Simulation summary

A (100) slab of tetragonal RuRh2Pt (I4/mmm, #139) (9.5 Å thick) was studied in LDA (remark: doubtful: it includes the strain energy of another functional's geometry), where its surface energy equals 3.22 J m-2. Within SG4, In4Bi3 (R-3) is found to have a density of states within about 0.4 eV of the Fermi energy of 0.477 states/eV per atom. Within r²SCAN, a neutral vacant Mo site (Va_Mo) (site 1 of 3) in trigonal Mo3VS5Se3 (P3m1, #156) (supercell size: 36 atoms, reference: pure elements) (remark: doubtful: it includes the strain energy of another functional's geometry) is found to have a defect formation energy of 5.97 eV. Within GGA-PBEsol, a (10-10) slab of hexagonal CaAuAl (P-62m, #189) (18.5 Å thick) is found to have a vacuum work function of 2.77 eV. A (101) slab of tetragonal ScTi4Ir5 (P4/mmm, #123) (8.7 Å thick) was studied in GGA-PBEsol, where its vacuum work function equals 3.98 eV. Within GGA-PBEsol, Ti substituting for Y (TiY) (site 1 of 2) in monoclinic Y6GaTe5 (C2/m, #12) (on 1 of 18 sublattice sites) is found to have a density of states within about 0.4 eV of the Fermi energy of 0.461 states/eV per atom, a spin polarization around the Fermi energy of 6.25 %, a total spin moment ms of the cell of 1.092 Bohr magnetons and a highest spin moment of any atom of 0.940 Bohr magnetons. Within rev-vdW-DF2, the (11-20) surface of CsRbPtC2 (P3m1) (8.2 Å film) is found to have an E_vac − E_VBM of 2.44 eV. Within GGA-PBEsol, a (10-10) slab of rhombohedral CaMgSc2Zn4 (R-3m, #166) (6.8 Å thick) is found to have a vacuum work function of 3.41 eV. Within GGA-PBEsol, trigonal InGeGaTe3 (P3m1, #156) is found to have a bulk elastic modulus of 50 GPa. A (11-20) slab of trigonal MoRhCo2 (P3m1, #156) (8.0 Å thick) was studied in GGA-PBEsol, where its net magnetization equals 0.81 μB per atom. monoclinic TiTa2Te4 (C2/m, #12) was studied in GGA-PBEsol, where its density of states within about 0.2 eV of the Fermi energy equals 0.598 states/eV per atom, its spin polarization around the Fermi energy equals 3.95 % and its highest spin moment of any atom equals 0.672 Bohr magnetons. Within GGA-PBEsol, Ga substituting for In (GaIn) in rhombohedral ScInMn2O6 (R3, #146) (on 1 of 4 sublattice sites) is found to have a substitution energy of -0.44 eV. A (11-20) slab of trigonal PbCd2STe2 (P3m1, #156) (11.7 Å thick) was studied in sX-LDA, where its calculated direct gap Eg,dir equals 1.900 eV. P substituting for O (PO) (3-fold site) in orthorhombic red lead (Pbam, #55) (on 1 of 16 sublattice sites) was studied in DD-PBE0, where its calculated width of the largest electronic gap close to EF equals 0.878 eV and its calculated gap between the highest occupied and lowest unoccupied levels equals 0.000 eV. Measurements on Pb3O4 (P42/mbc) find a band gap of 2.1 eV (n-type). Within HSE, As substituting for Sn in Fe2TlSnO6 (R3) (1 in 4) (remark: doubtful: the cells may differ in a second way, such as a distortion that only some of them made, so their differences needn't come from the stated change) is found to have a total spin moment ms of the cell of 1 Bohr magnetons. A (11-20) slab of hexagonal ZrCuAl (P-6m2, #187) (4.2 Å thick) was studied in HSE, where its calculated bandgap equals 0.00 eV. A (001) slab of orthorhombic In2HfO5 (Cmcm, #63) (5.4 Å thick) was studied in r²SCAN, where its E_vac − E_VBM equals 5.61 eV. Within r²SCAN, the (11-20) surface of MgSc2Au4In (R-3m) (11.7 Å film) is found to have a vacuum work function of 4.02 eV. tetragonal SrCa2Ga (P4/mmm, #123) was studied in GGA-PBEsol, where its wavenumber of the lowest-lying optical phonon at the Brillouin zone centre (negative if imaginary) equals 58.46 cm-1. Within GGA-PBEsol, monoclinic InCu7O4 (C2/m, #12) is found to have a formation energy of -0.42 eV per atom. V2Cr2GaSe8 (Imm2) was studied in vdW-DF-C09, where its density of states within about 0.4 eV of the Fermi energy equals 0.351 states/eV per atom, its spin polarization around the Fermi energy equals 80.79 % and its highest spin moment of any atom equals 2.873 Bohr magnetons. Within r²SCAN, a neutral vacant Al site (VAl) in tetragonal TaRh2Al (I4/mmm, #139) (periodic cell with 32 atoms) is found to have a density of states within about 0.4 eV of the Fermi energy of 0.367 states/eV per atom. orthorhombic Zr5In3 (Cmmm, #65) was studied in LDA, where its density of states within about 0.4 eV of the Fermi energy equals 0.986 states/eV per atom. Co substituting for Fe (CoFe) in monoclinic ferric arsenate (C2, #5) (on 1 of 4 sublattice sites) was studied in r²SCAN, where its total spin moment ms of the cell equals 1 Bohr magnetons and its highest spin moment of any atom equals 3.893 Bohr magnetons. Within r2SCAN+rVV10, a (100) slab of tetragonal AuCu2Zn (I-4m2, #119) (7.5 Å thick) is found to have a density of states within about 0.2 eV of the Fermi energy of 0.287 states/eV per atom. Pd substituting for Zr (PdZr) in trigonal zirconium diboride (P-3m1, #164) (on 1 of 18 sublattice sites) was studied in GGA-PBEsol, where its density of states within about 0.4 eV of the Fermi energy equals 0.164 states/eV per atom. A neutral P-on-As antisite (site 2 of 3) in In4Al2P3As3 (R3) (24-atom cell, from the pure elements) was studied in r²SCAN, where its defect formation energy equals -0.08 eV. Within TPSS, a sheet of PtS2 (Pbca) (4 layers) is found to have an electron affinity (EA) of 3.87 eV. Within HSE, a (001) slab of orthorhombic ordered Ba0.75Sr0.25 (Cmcm, #63) (13.7 Å thick) is found to have a vacuum work function of 2.41 eV. C substituting for As (CAs) (8-fold site) in monoclinic HfZrTiPd2Ni2As4 (Pm, #6) (on 1 of 16 sublattice sites) was studied in r2SCAN+rVV10, where its calculated gap between the highest occupied and lowest unoccupied levels equals 0.000 eV. Within r2SCAN+D3(BJ)+SOC, tetragonal LaScSn6 (P4/mmm, #123) is found to have a density of states within about 0.4 eV of the Fermi energy of 0.516 states/eV per atom. A neutral vacant Sc site (VSc) in tetragonal ScRu2P2 (I4/mmm, #139) (periodic cell with 25 atoms) was studied in r²SCAN, where its average outward displacement of the defect's nearest neighbors equals 0.011 Å and its greatest distance moved by any host atom equals 0.071 Å.